DFT results

Zn2MoWO8 [I-4]; mBJ; electron effective mass: 1.94 m₀
InGa5N6 [P31m], +1% biaxial strain in the (10-10) plane; DFT-PBEsol; electron effective mass: 0.13 m₀
Al2SeS [P-6m2]; r2SCAN+D4 (remark: doubtful); electron effective mass: 0.76 m₀
Ag3BiS3 [R3c]; DFT-r2SCAN; electron effective mass: 0.44 m₀
Cs6ZnSnS6 [Cm]; DFT-PBE; electron effective mass: 0.46 m₀
PbZnSeTe [R3m]; DFT-PBE; electron effective mass: 0.45 m₀
Sn2Ge2SeTe3 [Cm], uniaxial [001] strain of -3%, laterally clamped; revPBE; electron effective mass: 0.19 m₀
ZrPbS4 [P3m1]; DFT (LDA) (remark: doubtful: the gap is so narrow that the bands may be inverted); electron effective mass: 0.59 m₀
Li4AgBr5 [R-3m]; DFT-PBE; electron effective mass: 0.43 m₀
lutetium(III) selenide [R-3c]; TPSS (remark: doubtful: the result may have an error that comes from the set-up or the analysis); electron effective mass: 0.59 m₀
Ti2SiGeO8 [Imm2]; DFT (LDA); electron effective mass: 1.20 m₀
potassium plumbate [Cmcm]; AM05; electron effective mass: 0.46 m₀
CdZnSn2O6 [R3], +2.25% [0001] uniaxial strain; DFT-PBEsol; electron effective mass: 0.18 m₀
MgCdAl4O8 [F-43m]; DFT (LDA); electron effective mass: 0.35 m₀
Na4SrSe2F2 [P4/mmm]; DFT (LDA); electron effective mass: 0.38 m₀
Lu2YSc3O9 [P3m1], (0001) biaxial strain, ε = +1.5%; MS2; electron effective mass: 1.45 m₀
Ba3O2Se [P-3m1]; DFT-r2SCAN; electron effective mass: 0.49 m₀
ScInAlN3 [P3m1]; DFT-PBE; electron effective mass: 0.55 m₀
SnS2O6 [Pa-3]; DFT (LDA); electron effective mass: 0.34 m₀
Sr2PbSnO6 [C2/m]; DFT-PBE; electron effective mass: 0.43 m₀
YSc2InN4 [I4/mmm]; mBJ; electron effective mass: 0.47 m₀
SrCaSTe [R3m]; revTPSS; electron effective mass: 0.38 m₀
lanthanum lutetium oxide [R-3c]; vdW-DF2; electron effective mass: 4.18 m₀
InAl5P2As4 [Pmm2], -1.2% biaxial strain in the (010) plane; DFT-PBEsol; electron effective mass: 0.30 m₀